Q: What does HSE06 on r2SCAN geometries give for an O atom (bonded to 1 In and 2 Ga; 2.99 Å from the defect) at interstitial H (charge -1; as H on metal; nearest metals In at 1.9 Å, In at 1.9 Å, Ga at 3.2 Å, Ga at 3.2 Å and Zn at 3.3 Å) in low-density non-crystalline InGaZnO4 (mass density 4.75 g/cm³) (remark: such values missed their lab check; a learned potential made the glass; usually not the lowest form at this charge; includes a lasting rearrangement of the glass)?
A: The ¹⁷O QCC (C_Q) is 5.45 MHz.

Task: estimate the r2SCAN result for an O atom (bonded to 2 In and 1 Ga; 3.46 Å from the defect) at an O vacancy (charge 0; the missing O was bonded to 2 In and 1 Ga; nearest metals In at 1.7 Å, In at 2.3 Å, Ga at 2.4 Å, Ga at 3.1 Å and Zn at 3.5 Å) in amorphous In-Ga-Zn oxide (In:Ga:Zn = 3:1:2) (remark: such values missed their lab check; a learned potential made the glass; it may ionize in a larger cell).
Answer: ¹⁷O QCC (C_Q) 6.37 MHz and asymmetry η_Q of the quadrupole coupling tensor 0.38